DFT results

1. Ni2AlSi2 (space group P-3m1): MACE-MPA-0 (machine-learned potential) lowest optical phonon frequency at Γ (imaginary shown as negative) 130.2 cm⁻¹
2. IrTeBr (space group P3m1): rev-vdW-DF2 (remark: without LO-TO splitting) ω_max(Γ) 219 cm⁻¹